Calculated properties

We ran r2SCAN meta-GGA on Na2BiInS4 in P2/c and found that its density is 4.65 g/cm³, its energy above competing phases is 55 meV/atom and its cohesive energy is 3.27 eV/atom.